Relaxed structures from a DFT study of an adlayer of cod on Rh(100)

They can include metastable forms and reference structures, such as a clean host or a free molecule. Learned potentials proposed many of the starting structures, and made any amorphous part.

A slab (C8H12Rh125), relaxed in rev-vdW-DF2 with the first 75 atoms held:
145
Lattice="13.4753 0 0 0 13.4753 0 0 0 27.5" pbc="T T F"
Rh 0 0 6
Rh 2.695 0 6
Rh 5.39 0 6
Rh 8.085 0 6
Rh 10.78 0 6
Rh 0 2.695 6
Rh 2.695 2.695 6
Rh 5.39 2.695 6
Rh 8.085 2.695 6
Rh 10.78 2.695 6
Rh 0 5.39 6
Rh 2.695 5.39 6
Rh 5.39 5.39 6
Rh 8.085 5.39 6
Rh 10.78 5.39 6
Rh 0 8.085 6
Rh 2.695 8.085 6
Rh 5.39 8.085 6
Rh 8.085 8.085 6
Rh 10.78 8.085 6
Rh 0 10.78 6
Rh 2.695 10.78 6
Rh 5.39 10.78 6
Rh 8.085 10.78 6
Rh 10.78 10.78 6
Rh 1.348 1.348 7.906
Rh 4.043 1.348 7.906
Rh 6.738 1.348 7.906
Rh 9.433 1.348 7.906
Rh 12.128 1.348 7.906
Rh 1.348 4.043 7.906
Rh 4.043 4.043 7.906
Rh 6.738 4.043 7.906
Rh 9.433 4.043 7.906
Rh 12.128 4.043 7.906
Rh 1.348 6.738 7.906
Rh 4.043 6.738 7.906
Rh 6.738 6.738 7.906
Rh 9.433 6.738 7.906
Rh 12.128 6.738 7.906
Rh 1.348 9.433 7.906
Rh 4.043 9.433 7.906
Rh 6.738 9.433 7.906
Rh 9.433 9.433 7.906
Rh 12.128 9.433 7.906
Rh 1.348 12.128 7.906
Rh 4.043 12.128 7.906
Rh 6.738 12.128 7.906
Rh 9.433 12.128 7.906
Rh 12.128 12.128 7.906
Rh 0 0 9.811
Rh 2.695 0 9.811
Rh 5.39 0 9.811
Rh 8.085 0 9.811
Rh 10.78 0 9.811
Rh 0 2.695 9.811
Rh 2.695 2.695 9.811
Rh 5.39 2.695 9.811
Rh 8.085 2.695 9.811
Rh 10.78 2.695 9.811
Rh 0 5.39 9.811
Rh 2.695 5.39 9.811
Rh 5.39 5.39 9.811
Rh 8.085 5.39 9.811
Rh 10.78 5.39 9.811
Rh 0 8.085 9.811
Rh 2.695 8.085 9.811
Rh 5.39 8.085 9.811
Rh 8.085 8.085 9.811
Rh 10.78 8.085 9.811
Rh 0 10.78 9.811
Rh 2.695 10.78 9.811
Rh 5.39 10.78 9.811
Rh 8.085 10.78 9.811
Rh 10.78 10.78 9.811
Rh 1.352 1.349 11.722
Rh 4.038 1.346 11.722
Rh 6.729 1.344 11.736
Rh 9.432 1.348 11.728
Rh 12.137 1.351 11.735
Rh 1.347 4.047 11.726
Rh 4.042 4.047 11.726
Rh 6.743 4.045 11.741
Rh 12.121 4.043 11.745
Rh 1.349 6.739 11.73
Rh 4.041 6.74 11.73
Rh 6.737 6.739 11.728
Rh 9.434 6.736 11.726
Rh 12.129 6.737 11.729
Rh 1.349 9.431 11.73
Rh 4.042 9.431 11.73
Rh 6.737 9.433 11.729
Rh 9.432 9.434 11.726
Rh 12.129 9.432 11.728
Rh 1.348 12.124 11.726
Rh 4.043 12.124 11.726
Rh 6.745 12.128 11.745
Rh 12.123 12.125 11.74
Rh 9.438 4.041 11.759
Rh 9.428 12.129 11.759
Rh 0.022 2.705 13.546
Rh 5.368 2.704 13.543
Rh 0.023 13.466 13.543
Rh 5.369 13.466 13.546
Rh 2.697 0 13.557
Rh 8.082 0.018 13.632
Rh 10.788 0.027 13.58
Rh 2.694 2.695 13.557
Rh 8.079 2.668 13.582
Rh 10.786 2.677 13.631
Rh 0 5.396 13.557
Rh 2.695 5.388 13.557
Rh 5.391 5.395 13.557
Rh 8.085 5.412 13.561
Rh 10.781 5.409 13.564
Rh -0.001 8.086 13.557
Rh 2.695 8.085 13.558
Rh 5.391 8.085 13.557
Rh 8.086 8.088 13.559
Rh 10.779 8.083 13.559
Rh -0.001 10.775 13.556
Rh 2.695 10.782 13.557
Rh 5.39 10.775 13.558
Rh 8.084 10.761 13.564
Rh 10.78 10.758 13.56
H 12.106 0.201 15.611
C 11.053 0.57 15.614
C 7.833 2.122 15.619
H 6.782 2.492 15.619
H 6.828 0.261 15.7
C 7.865 0.66 15.68
C 11.021 2.033 15.675
H 12.058 2.432 15.692
H 8.592 4.056 16.057
H 10.298 12.111 16.054
C 8.681 3.037 16.479
C 10.209 13.13 16.476
C 10.174 2.738 16.723
C 8.715 13.426 16.723
H 10.655 3.705 16.94
H 8.236 12.458 16.937
H 8.187 3.101 17.471
H 10.705 13.066 17.467
H 8.62 0.542 17.653
H 10.27 2.143 17.651

A slab (C8H12Rh125), relaxed in rev-vdW-DF2 with the first 75 atoms held:
145
Lattice="13.4753 0 0 0 13.4753 0 0 0 27.5" pbc="T T F"
Rh 0 0 6
Rh 2.695 0 6
Rh 5.39 0 6
Rh 8.085 0 6
Rh 10.78 0 6
Rh 0 2.695 6
Rh 2.695 2.695 6
Rh 5.39 2.695 6
Rh 8.085 2.695 6
Rh 10.78 2.695 6
Rh 0 5.39 6
Rh 2.695 5.39 6
Rh 5.39 5.39 6
Rh 8.085 5.39 6
Rh 10.78 5.39 6
Rh 0 8.085 6
Rh 2.695 8.085 6
Rh 5.39 8.085 6
Rh 8.085 8.085 6
Rh 10.78 8.085 6
Rh 0 10.78 6
Rh 2.695 10.78 6
Rh 5.39 10.78 6
Rh 8.085 10.78 6
Rh 10.78 10.78 6
Rh 1.348 1.348 7.906
Rh 4.043 1.348 7.906
Rh 6.738 1.348 7.906
Rh 9.433 1.348 7.906
Rh 12.128 1.348 7.906
Rh 1.348 4.043 7.906
Rh 4.043 4.043 7.906
Rh 6.738 4.043 7.906
Rh 9.433 4.043 7.906
Rh 12.128 4.043 7.906
Rh 1.348 6.738 7.906
Rh 4.043 6.738 7.906
Rh 6.738 6.738 7.906
Rh 9.433 6.738 7.906
Rh 12.128 6.738 7.906
Rh 1.348 9.433 7.906
Rh 4.043 9.433 7.906
Rh 6.738 9.433 7.906
Rh 9.433 9.433 7.906
Rh 12.128 9.433 7.906
Rh 1.348 12.128 7.906
Rh 4.043 12.128 7.906
Rh 6.738 12.128 7.906
Rh 9.433 12.128 7.906
Rh 12.128 12.128 7.906
Rh 0 0 9.811
Rh 2.695 0 9.811
Rh 5.39 0 9.811
Rh 8.085 0 9.811
Rh 10.78 0 9.811
Rh 0 2.695 9.811
Rh 2.695 2.695 9.811
Rh 5.39 2.695 9.811
Rh 8.085 2.695 9.811
Rh 10.78 2.695 9.811
Rh 0 5.39 9.811
Rh 2.695 5.39 9.811
Rh 5.39 5.39 9.811
Rh 8.085 5.39 9.811
Rh 10.78 5.39 9.811
Rh 0 8.085 9.811
Rh 2.695 8.085 9.811
Rh 5.39 8.085 9.811
Rh 8.085 8.085 9.811
Rh 10.78 8.085 9.811
Rh 0 10.78 9.811
Rh 2.695 10.78 9.811
Rh 5.39 10.78 9.811
Rh 8.085 10.78 9.811
Rh 10.78 10.78 9.811
Rh 1.343 1.345 11.724
Rh 4.045 1.347 11.724
Rh 6.739 1.348 11.723
Rh 9.436 1.347 11.726
Rh 12.127 1.346 11.73
Rh 1.348 4.04 11.726
Rh 4.041 4.049 11.738
Rh 9.43 4.045 11.726
Rh 12.128 4.039 11.725
Rh 6.724 4.052 11.746
Rh 1.362 6.728 11.736
Rh 9.419 6.747 11.736
Rh 12.128 6.738 11.725
Rh 1.351 9.43 11.726
Rh 4.057 9.422 11.747
Rh 6.74 9.426 11.739
Rh 9.432 9.435 11.727
Rh 12.128 9.437 11.725
Rh 1.345 12.128 11.726
Rh 4.041 12.126 11.724
Rh 6.736 12.128 11.724
Rh 9.437 12.13 11.724
Rh 12.129 12.129 11.73
Rh 6.724 6.724 11.753
Rh 4.056 6.751 11.753
Rh 2.688 2.67 13.544
Rh 5.392 2.676 13.544
Rh 5.389 10.798 13.544
Rh 8.093 10.805 13.544
Rh 0.002 -0.001 13.556
Rh 5.39 -0.001 13.555
Rh 8.083 0.003 13.553
Rh 10.779 0 13.556
Rh 8.091 2.681 13.551
Rh 10.779 2.697 13.555
Rh 13.473 2.695 13.557
Rh 2.652 5.379 13.589
Rh 8.109 5.357 13.554
Rh 10.79 5.391 13.552
Rh 13.467 5.391 13.55
Rh 2.673 8.118 13.555
Rh 8.128 8.096 13.589
Rh 10.789 8.085 13.55
Rh 13.466 8.084 13.553
Rh 0.001 10.778 13.555
Rh 2.69 10.794 13.551
Rh 10.783 10.78 13.557
Rh 2.697 13.472 13.553
Rh 5.392 5.381 13.701
Rh 5.389 8.093 13.705
H 3.198 4.799 15.504
H 8.038 6.143 15.53
H 2.76 7.322 15.531
H 7.59 8.659 15.51
C 4.023 5.569 15.552
C 6.766 7.89 15.556
H 5.246 3.841 15.804
C 5.292 4.944 15.777
C 5.497 8.512 15.786
H 5.539 9.614 15.817
C 7.277 6.619 16.21
C 3.514 6.837 16.212
C 6.354 5.499 16.706
C 4.442 7.946 16.718
H 7.021 4.664 16.972
H 3.779 8.779 17.002
H 2.882 6.509 17.062
H 7.902 6.944 17.066
H 5.866 5.8 17.649
H 4.937 7.63 17.652

A slab (C8H12Rh125), relaxed in rev-vdW-DF2 with the first 75 atoms held:
145
Lattice="13.4753 0 0 0 13.4753 0 0 0 27.5" pbc="T T F"
Rh 0 0 6
Rh 2.695 0 6
Rh 5.39 0 6
Rh 8.085 0 6
Rh 10.78 0 6
Rh 0 2.695 6
Rh 2.695 2.695 6
Rh 5.39 2.695 6
Rh 8.085 2.695 6
Rh 10.78 2.695 6
Rh 0 5.39 6
Rh 2.695 5.39 6
Rh 5.39 5.39 6
Rh 8.085 5.39 6
Rh 10.78 5.39 6
Rh 0 8.085 6
Rh 2.695 8.085 6
Rh 5.39 8.085 6
Rh 8.085 8.085 6
Rh 10.78 8.085 6
Rh 0 10.78 6
Rh 2.695 10.78 6
Rh 5.39 10.78 6
Rh 8.085 10.78 6
Rh 10.78 10.78 6
Rh 1.348 1.348 7.906
Rh 4.043 1.348 7.906
Rh 6.738 1.348 7.906
Rh 9.433 1.348 7.906
Rh 12.128 1.348 7.906
Rh 1.348 4.043 7.906
Rh 4.043 4.043 7.906
Rh 6.738 4.043 7.906
Rh 9.433 4.043 7.906
Rh 12.128 4.043 7.906
Rh 1.348 6.738 7.906
Rh 4.043 6.738 7.906
Rh 6.738 6.738 7.906
Rh 9.433 6.738 7.906
Rh 12.128 6.738 7.906
Rh 1.348 9.433 7.906
Rh 4.043 9.433 7.906
Rh 6.738 9.433 7.906
Rh 9.433 9.433 7.906
Rh 12.128 9.433 7.906
Rh 1.348 12.128 7.906
Rh 4.043 12.128 7.906
Rh 6.738 12.128 7.906
Rh 9.433 12.128 7.906
Rh 12.128 12.128 7.906
Rh 0 0 9.811
Rh 2.695 0 9.811
Rh 5.39 0 9.811
Rh 8.085 0 9.811
Rh 10.78 0 9.811
Rh 0 2.695 9.811
Rh 2.695 2.695 9.811
Rh 5.39 2.695 9.811
Rh 8.085 2.695 9.811
Rh 10.78 2.695 9.811
Rh 0 5.39 9.811
Rh 2.695 5.39 9.811
Rh 5.39 5.39 9.811
Rh 8.085 5.39 9.811
Rh 10.78 5.39 9.811
Rh 0 8.085 9.811
Rh 2.695 8.085 9.811
Rh 5.39 8.085 9.811
Rh 8.085 8.085 9.811
Rh 10.78 8.085 9.811
Rh 0 10.78 9.811
Rh 2.695 10.78 9.811
Rh 5.39 10.78 9.811
Rh 8.085 10.78 9.811
Rh 10.78 10.78 9.811
Rh 1.344 1.345 11.724
Rh 6.739 1.35 11.725
Rh 9.437 1.345 11.725
Rh 12.127 1.345 11.731
Rh 4.045 1.351 11.726
Rh 1.351 4.042 11.729
Rh 6.732 4.049 11.743
Rh 9.429 4.044 11.73
Rh 12.129 4.037 11.724
Rh 4.046 4.052 11.742
Rh 1.355 6.729 11.734
Rh 4.039 6.745 11.745
Rh 6.719 6.722 11.745
Rh 9.423 6.741 11.738
Rh 12.125 6.738 11.726
Rh 1.346 9.432 11.726
Rh 4.046 9.431 11.741
Rh 6.744 9.434 11.733
Rh 9.431 9.429 11.739
Rh 12.123 9.434 11.727
Rh 1.344 12.129 11.727
Rh 4.041 12.13 11.725
Rh 6.738 12.131 11.723
Rh 9.434 12.125 11.728
Rh 12.127 12.128 11.73
Rh 2.69 2.674 13.546
Rh 5.394 2.684 13.547
Rh 10.796 5.388 13.549
Rh 5.387 10.805 13.547
Rh 8.092 10.792 13.549
Rh 0.001 0 13.557
Rh 2.697 -0.001 13.554
Rh 5.391 0.004 13.557
Rh -0.001 2.695 13.557
Rh 8.094 2.676 13.551
Rh 10.781 2.695 13.556
Rh 2.66 5.378 13.581
Rh 8.108 5.361 13.568
Rh 13.468 5.389 13.553
Rh 2.662 8.114 13.558
Rh 5.404 8.117 13.603
Rh 8.052 8.051 13.628
Rh 10.784 8.08 13.557
Rh 13.463 8.084 13.555
Rh 2.689 10.792 13.553
Rh 10.781 10.776 13.557
Rh 13.473 10.778 13.556
Rh 8.084 13.474 13.555
Rh 10.779 13.473 13.557
Rh 5.404 5.409 13.716
H 3.326 4.88 15.537
H 8.267 5.871 15.484
H 3.028 7.414 15.54
C 4.19 5.596 15.582
C 7.238 7.797 15.645
C 5.898 8.384 15.659
H 5.989 9.487 15.682
H 5.348 3.822 15.808
C 5.435 4.923 15.792
H 8.027 8.544 15.882
C 7.589 6.434 16.211
C 3.771 6.903 16.215
C 4.807 7.946 16.636
C 6.548 5.414 16.703
H 4.23 8.85 16.89
H 7.136 4.525 16.984
H 8.303 6.597 17.041
H 3.157 6.647 17.102
H 6.094 5.775 17.642
H 5.292 7.632 17.576

A slab (C8H12Rh125), relaxed in rev-vdW-DF2 with the first 75 atoms held:
145
Lattice="13.4753 0 0 0 13.4753 0 0 0 27.5" pbc="T T F"
Rh 0 0 6
Rh 2.695 0 6
Rh 5.39 0 6
Rh 8.085 0 6
Rh 10.78 0 6
Rh 0 2.695 6
Rh 2.695 2.695 6
Rh 5.39 2.695 6
Rh 8.085 2.695 6
Rh 10.78 2.695 6
Rh 0 5.39 6
Rh 2.695 5.39 6
Rh 5.39 5.39 6
Rh 8.085 5.39 6
Rh 10.78 5.39 6
Rh 0 8.085 6
Rh 2.695 8.085 6
Rh 5.39 8.085 6
Rh 8.085 8.085 6
Rh 10.78 8.085 6
Rh 0 10.78 6
Rh 2.695 10.78 6
Rh 5.39 10.78 6
Rh 8.085 10.78 6
Rh 10.78 10.78 6
Rh 1.348 1.348 7.906
Rh 4.043 1.348 7.906
Rh 6.738 1.348 7.906
Rh 9.433 1.348 7.906
Rh 12.128 1.348 7.906
Rh 1.348 4.043 7.906
Rh 4.043 4.043 7.906
Rh 6.738 4.043 7.906
Rh 9.433 4.043 7.906
Rh 12.128 4.043 7.906
Rh 1.348 6.738 7.906
Rh 4.043 6.738 7.906
Rh 6.738 6.738 7.906
Rh 9.433 6.738 7.906
Rh 12.128 6.738 7.906
Rh 1.348 9.433 7.906
Rh 4.043 9.433 7.906
Rh 6.738 9.433 7.906
Rh 9.433 9.433 7.906
Rh 12.128 9.433 7.906
Rh 1.348 12.128 7.906
Rh 4.043 12.128 7.906
Rh 6.738 12.128 7.906
Rh 9.433 12.128 7.906
Rh 12.128 12.128 7.906
Rh 0 0 9.811
Rh 2.695 0 9.811
Rh 5.39 0 9.811
Rh 8.085 0 9.811
Rh 10.78 0 9.811
Rh 0 2.695 9.811
Rh 2.695 2.695 9.811
Rh 5.39 2.695 9.811
Rh 8.085 2.695 9.811
Rh 10.78 2.695 9.811
Rh 0 5.39 9.811
Rh 2.695 5.39 9.811
Rh 5.39 5.39 9.811
Rh 8.085 5.39 9.811
Rh 10.78 5.39 9.811
Rh 0 8.085 9.811
Rh 2.695 8.085 9.811
Rh 5.39 8.085 9.811
Rh 8.085 8.085 9.811
Rh 10.78 8.085 9.811
Rh 0 10.78 9.811
Rh 2.695 10.78 9.811
Rh 5.39 10.78 9.811
Rh 8.085 10.78 9.811
Rh 10.78 10.78 9.811
Rh 1.344 1.348 11.726
Rh 6.739 1.348 11.721
Rh 9.438 1.346 11.723
Rh 12.129 1.348 11.731
Rh 4.042 1.35 11.723
Rh 1.35 4.046 11.731
Rh 6.728 4.047 11.745
Rh 9.429 4.047 11.727
Rh 12.128 4.041 11.728
Rh 4.048 4.059 11.743
Rh 1.356 6.738 11.731
Rh 6.733 6.715 11.743
Rh 9.417 6.744 11.739
Rh 12.125 6.738 11.726
Rh 1.349 9.43 11.729
Rh 4.051 9.425 11.744
Rh 6.738 9.422 11.741
Rh 9.43 9.431 11.733
Rh 12.126 9.434 11.729
Rh 1.343 12.13 11.726
Rh 4.038 12.129 11.722
Rh 6.737 12.128 11.722
Rh 9.437 12.129 11.725
Rh 12.128 12.128 11.73
Rh 4.057 6.748 11.752
Rh 2.692 2.687 13.549
Rh 5.389 2.676 13.538
Rh 8.093 2.679 13.541
Rh 2.688 10.791 13.545
Rh 5.386 10.806 13.54
Rh 8.091 10.8 13.545
Rh 0.001 0 13.557
Rh 2.699 0.002 13.553
Rh 5.39 0.002 13.554
Rh 8.082 0.001 13.552
Rh 10.779 0.001 13.556
Rh 0.001 2.697 13.557
Rh 10.78 2.697 13.556
Rh 2.674 5.389 13.56
Rh 8.11 5.369 13.566
Rh 10.791 5.391 13.554
Rh 13.473 5.393 13.554
Rh 2.676 8.096 13.567
Rh 8.104 8.086 13.591
Rh 10.782 8.083 13.556
Rh 13.464 8.083 13.557
Rh 0 10.779 13.556
Rh 10.781 10.78 13.558
Rh 5.364 5.4 13.748
Rh 5.4 8.07 13.666
H 8 5.397 15.58
H 7.307 9.016 15.607
H 6.041 3.814 15.723
H 3.163 8.125 15.654
C 6.604 8.163 15.678
C 5.242 8.614 15.683
H 5.122 9.718 15.662
H 3.831 4.522 15.808
C 5.903 4.909 15.752
C 4.553 5.35 15.838
C 7.128 5.597 16.282
C 4.053 7.957 16.332
C 7.128 7.088 16.625
C 4.066 6.48 16.74
H 8.18 7.345 16.833
H 3.022 6.242 17.002
H 7.46 5.048 17.187
H 3.779 8.546 17.231
H 6.595 7.224 17.582
H 4.63 6.387 17.685

A slab (C8H12Rh125), relaxed in rev-vdW-DF2 with the first 75 atoms held:
145
Lattice="13.4753 0 0 0 13.4753 0 0 0 27.5" pbc="T T F"
Rh 0 0 6
Rh 2.695 0 6
Rh 5.39 0 6
Rh 8.085 0 6
Rh 10.78 0 6
Rh 0 2.695 6
Rh 2.695 2.695 6
Rh 5.39 2.695 6
Rh 8.085 2.695 6
Rh 10.78 2.695 6
Rh 0 5.39 6
Rh 2.695 5.39 6
Rh 5.39 5.39 6
Rh 8.085 5.39 6
Rh 10.78 5.39 6
Rh 0 8.085 6
Rh 2.695 8.085 6
Rh 5.39 8.085 6
Rh 8.085 8.085 6
Rh 10.78 8.085 6
Rh 0 10.78 6
Rh 2.695 10.78 6
Rh 5.39 10.78 6
Rh 8.085 10.78 6
Rh 10.78 10.78 6
Rh 1.348 1.348 7.906
Rh 4.043 1.348 7.906
Rh 6.738 1.348 7.906
Rh 9.433 1.348 7.906
Rh 12.128 1.348 7.906
Rh 1.348 4.043 7.906
Rh 4.043 4.043 7.906
Rh 6.738 4.043 7.906
Rh 9.433 4.043 7.906
Rh 12.128 4.043 7.906
Rh 1.348 6.738 7.906
Rh 4.043 6.738 7.906
Rh 6.738 6.738 7.906
Rh 9.433 6.738 7.906
Rh 12.128 6.738 7.906
Rh 1.348 9.433 7.906
Rh 4.043 9.433 7.906
Rh 6.738 9.433 7.906
Rh 9.433 9.433 7.906
Rh 12.128 9.433 7.906
Rh 1.348 12.128 7.906
Rh 4.043 12.128 7.906
Rh 6.738 12.128 7.906
Rh 9.433 12.128 7.906
Rh 12.128 12.128 7.906
Rh 0 0 9.811
Rh 2.695 0 9.811
Rh 5.39 0 9.811
Rh 8.085 0 9.811
Rh 10.78 0 9.811
Rh 0 2.695 9.811
Rh 2.695 2.695 9.811
Rh 5.39 2.695 9.811
Rh 8.085 2.695 9.811
Rh 10.78 2.695 9.811
Rh 0 5.39 9.811
Rh 2.695 5.39 9.811
Rh 5.39 5.39 9.811
Rh 8.085 5.39 9.811
Rh 10.78 5.39 9.811
Rh 0 8.085 9.811
Rh 2.695 8.085 9.811
Rh 5.39 8.085 9.811
Rh 8.085 8.085 9.811
Rh 10.78 8.085 9.811
Rh 0 10.78 9.811
Rh 2.695 10.78 9.811
Rh 5.39 10.78 9.811
Rh 8.085 10.78 9.811
Rh 10.78 10.78 9.811
Rh 1.342 1.348 11.74
Rh 4.044 1.345 11.725
Rh 6.737 1.341 11.723
Rh 9.436 1.351 11.727
Rh 12.13 1.36 11.743
Rh 1.351 4.039 11.735
Rh 4.048 4.044 11.725
Rh 6.741 4.043 11.724
Rh 9.438 4.048 11.741
Rh 12.109 4.054 11.749
Rh 1.343 6.739 11.738
Rh 4.043 6.738 11.73
Rh 6.742 6.738 11.727
Rh 9.45 6.725 11.745
Rh 12.127 6.736 11.749
Rh 1.349 9.437 11.726
Rh 4.046 9.435 11.729
Rh 6.737 9.434 11.728
Rh 9.433 9.43 11.727
Rh 12.127 9.431 11.727
Rh 1.347 12.132 11.729
Rh 4.044 12.127 11.729
Rh 6.737 12.126 11.732
Rh 9.429 12.127 11.727
Rh 12.129 12.132 11.726
Rh 2.715 2.68 13.54
Rh 8.068 2.688 13.543
Rh 8.081 5.389 13.544
Rh 10.772 8.104 13.545
Rh 5.39 0.001 13.557
Rh 8.087 0 13.556
Rh 5.394 2.696 13.554
Rh 10.758 2.67 13.566
Rh 13.468 2.732 13.627
Rh 0.023 5.386 13.591
Rh 2.721 5.399 13.555
Rh 5.401 5.388 13.558
Rh 0.012 8.113 13.557
Rh 2.7 8.095 13.554
Rh 5.393 8.082 13.556
Rh 8.08 8.085 13.552
Rh 2.694 10.783 13.556
Rh 5.391 10.78 13.557
Rh 8.088 10.778 13.557
Rh 10.782 10.784 13.554
Rh 13.472 10.789 13.557
Rh 2.694 13.472 13.556
Rh 10.779 13.461 13.551
Rh 13.472 13.472 13.562
Rh 10.794 5.39 13.767
H 1.643 5.002 15.532
H 10.631 2.647 15.573
C 0.116 3.529 15.638
C 0.527 4.94 15.593
H 12.472 7.568 15.679
H 0.996 2.861 15.763
C 10.467 4.771 15.835
H 9.367 4.72 15.855
C 10.949 6.104 15.858
H 10.132 6.841 15.898
C 11.016 3.442 16.293
C 12.219 6.731 16.375
C 12.483 3.12 16.589
C 0.019 5.929 16.632
H 12.53 2.026 16.712
H 0.817 6.672 16.797
H 10.438 3.169 17.2
H 11.951 7.246 17.32
H 12.732 3.54 17.584
H 13.386 5.386 17.59

A slab (C16H24Rh125), relaxed in rev-vdW-DF2 with the first 75 atoms held:
165
Lattice="13.4753 0 0 0 13.4753 0 0 0 27.5" pbc="T T F"
Rh 0 0 6
Rh 2.695 0 6
Rh 5.39 0 6
Rh 8.085 0 6
Rh 10.78 0 6
Rh 0 2.695 6
Rh 2.695 2.695 6
Rh 5.39 2.695 6
Rh 8.085 2.695 6
Rh 10.78 2.695 6
Rh 0 5.39 6
Rh 2.695 5.39 6
Rh 5.39 5.39 6
Rh 8.085 5.39 6
Rh 10.78 5.39 6
Rh 0 8.085 6
Rh 2.695 8.085 6
Rh 5.39 8.085 6
Rh 8.085 8.085 6
Rh 10.78 8.085 6
Rh 0 10.78 6
Rh 2.695 10.78 6
Rh 5.39 10.78 6
Rh 8.085 10.78 6
Rh 10.78 10.78 6
Rh 1.348 1.348 7.906
Rh 4.043 1.348 7.906
Rh 6.738 1.348 7.906
Rh 9.433 1.348 7.906
Rh 12.128 1.348 7.906
Rh 1.348 4.043 7.906
Rh 4.043 4.043 7.906
Rh 6.738 4.043 7.906
Rh 9.433 4.043 7.906
Rh 12.128 4.043 7.906
Rh 1.348 6.738 7.906
Rh 4.043 6.738 7.906
Rh 6.738 6.738 7.906
Rh 9.433 6.738 7.906
Rh 12.128 6.738 7.906
Rh 1.348 9.433 7.906
Rh 4.043 9.433 7.906
Rh 6.738 9.433 7.906
Rh 9.433 9.433 7.906
Rh 12.128 9.433 7.906
Rh 1.348 12.128 7.906
Rh 4.043 12.128 7.906
Rh 6.738 12.128 7.906
Rh 9.433 12.128 7.906
Rh 12.128 12.128 7.906
Rh 0 0 9.811
Rh 2.695 0 9.811
Rh 5.39 0 9.811
Rh 8.085 0 9.811
Rh 10.78 0 9.811
Rh 0 2.695 9.811
Rh 2.695 2.695 9.811
Rh 5.39 2.695 9.811
Rh 8.085 2.695 9.811
Rh 10.78 2.695 9.811
Rh 0 5.39 9.811
Rh 2.695 5.39 9.811
Rh 5.39 5.39 9.811
Rh 8.085 5.39 9.811
Rh 10.78 5.39 9.811
Rh 0 8.085 9.811
Rh 2.695 8.085 9.811
Rh 5.39 8.085 9.811
Rh 8.085 8.085 9.811
Rh 10.78 8.085 9.811
Rh 0 10.78 9.811
Rh 2.695 10.78 9.811
Rh 5.39 10.78 9.811
Rh 8.085 10.78 9.811
Rh 10.78 10.78 9.811
Rh 1.353 1.347 11.716
Rh 4.039 1.345 11.719
Rh 6.731 1.345 11.733
Rh 9.431 1.348 11.727
Rh 12.134 1.353 11.732
Rh 1.346 4.049 11.72
Rh 4.043 4.046 11.722
Rh 6.744 4.043 11.739
Rh 12.12 4.043 11.742
Rh 4.036 6.737 11.739
Rh 6.737 6.734 11.722
Rh 9.434 6.732 11.72
Rh 12.136 6.737 11.742
Rh 1.349 9.432 11.727
Rh 4.049 9.435 11.734
Rh 6.741 9.435 11.719
Rh 9.428 9.434 11.716
Rh 12.121 9.428 11.732
Rh 4.036 12.123 11.74
Rh 6.745 12.133 11.74
Rh 12.128 12.128 11.748
Rh 9.436 4.039 11.756
Rh 1.344 6.741 11.757
Rh 1.353 12.12 11.752
Rh 9.427 12.136 11.752
Rh 0.025 0.015 13.544
Rh 0.023 2.707 13.546
Rh 5.366 2.704 13.542
Rh 5.414 8.076 13.542
Rh 10.757 8.074 13.546
Rh 5.412 10.785 13.545
Rh 10.755 10.766 13.544
Rh 5.368 13.471 13.545
Rh 2.696 0.019 13.563
Rh 8.082 0.017 13.635
Rh 10.789 0.032 13.585
Rh 2.692 2.692 13.557
Rh 8.078 2.668 13.581
Rh 10.782 2.679 13.631
Rh -0.001 5.376 13.564
Rh 2.695 5.366 13.559
Rh 5.39 5.39 13.555
Rh 8.085 5.414 13.559
Rh 10.781 5.404 13.563
Rh 2.702 8.113 13.582
Rh 8.088 8.089 13.557
Rh 13.472 8.102 13.631
Rh 13.466 10.749 13.584
Rh 2.697 10.764 13.634
Rh 8.084 10.761 13.563
H 12.091 0.223 15.625
C 11.036 0.584 15.619
C 7.815 2.13 15.614
H 6.762 2.496 15.612
H 4.011 8.286 15.615
C 2.958 8.652 15.616
C 13.213 10.201 15.617
H 12.159 10.562 15.623
H 6.816 0.265 15.696
C 7.852 0.667 15.678
C 11.002 2.049 15.678
H 12.038 2.449 15.699
H 12.211 8.336 15.698
C 13.248 8.736 15.677
C 2.923 10.116 15.679
H 3.959 10.517 15.697
H 8.561 4.066 16.059
H 2.208 6.718 16.059
H 0.494 12.132 16.072
H 10.28 12.129 16.075
C 8.656 3.048 16.479
C 2.116 7.736 16.48
C 0.581 11.111 16.489
C 10.194 13.149 16.491
C 10.152 2.758 16.721
C 0.621 8.029 16.723
C 2.076 10.817 16.73
C 8.698 13.444 16.731
H 10.628 3.729 16.929
H 0.143 7.059 16.934
H 2.554 11.786 16.947
H 8.221 12.476 16.951
H 8.162 3.106 17.472
H 2.61 7.676 17.473
H 0.087 11.165 17.483
H 10.687 13.097 17.485
H 8.599 0.567 17.657
H 10.252 2.17 17.654
H 0.522 8.619 17.654
H 2.175 10.221 17.657
